optB88-vdW//r2SCAN+rVV10 gives the reaction RuO4 → RuO3* + O* at a full inhibitor layer of (dimethylamino)dimethyl(octyl)silane (bound by SiMe2(nOct)(NMe2) → SiC12H28N* + ½ H2; 1.1 per nm²), less one molecule per cell, on pristine TiN(100) (1.78 nm² of surface per supercell) (remark: not checked against measurements; its electronic state is in doubt; other bonds change too) a ΔE_rxn (separated reactants → adsorbed products) of -8.14 eV.
transition-state theory on HSE06-D3(BJ)//r2SCAN+rVV10 predicts that the reaction O-H* + Ru(tmm)(CO)3 → O-Ru(CO)3(tmm·H)* (Ru(tmm)(CO)3 = tricarbonyl(trimethylenemethane)ruthenium) at a full inhibitor layer of (dimethylamino)dimethyl(3,3,3-trifluoropropyl)silane (bound by SiMe2(C2H4CF3)(NMe2) + H* → SiC5H10F3* + C2H7N; 2.1 per nm²), less one molecule per cell, on a-SiO2 slab with 4.1 surface OH per nm² (A = 1.45 nm², P = 10 Pa) (remark: not checked against measurements; one patch of a glass that a learned potential made; the product can fall back, so it assumes a further step that takes 1 s; the slab has a lower form; with estimated vibrations) has a log₁₀ of the net reaction rate per surface site (s⁻¹) at 150 °C, side reactions ignored of -9.9, a log₁₀ of the net reaction rate per surface site (s⁻¹) at 250 °C, side reactions ignored of -9.8 and a log₁₀ of the net reaction rate per surface site (s⁻¹) at 350 °C, side reactions ignored of -10.5.
transition-state theory on optB88-vdW//r2SCAN+rVV10 gives the reaction [C4H9S]* + HfCl4 → Cl* + [C4H9S]HfCl3 at a full inhibitor layer of butanethiol (bound by BuSH → C4H9S* + ½ H2; 5.9 per nm²), less one molecule per cell, on Cu(100) (clean surface) (A = 1.01 nm², P = 10 Pa) (remark: not checked against measurements; the reference layer relaxed to a lower form; with estimated vibrations) an Arrhenius activation energy for desorption of the gaseous product at 250 °C of 0.95 eV and a log10 k_des (k_des in s⁻¹) for the gaseous product at 250 °C of 10.0.
transition-state theory on rev-vdW-DF2//r2SCAN+rVV10 predicts that the reaction Ru(EtCp)2 → C14H17Ru* + H* (by C-H scission; Ru(EtCp)2 = bis(ethylcyclopentadienyl)ruthenium) at a full inhibitor layer of acetone (bound by acetone → C3H5O* + ½ H2; 4.4 per nm²), less one molecule per cell, on Ru(0001) (clean surface) (A = 1.57 nm², P = 10 Pa) (remark: not checked against measurements; an unconfirmed saddle; the inhibitors move aside, over an unknown barrier; with estimated vibrations) has an Arrhenius activation energy E_a with the adsorbed state as initial state, T = 250 °C of 0.56 eV, a log10 of the rate constant from the adsorbed state in s⁻¹ at 250 °C of 7.4, a lg(k_rev/s⁻¹), T = 250 °C of 8.6 and a log10 of the fraction of impinging molecules that react at 250 °C of -2.3.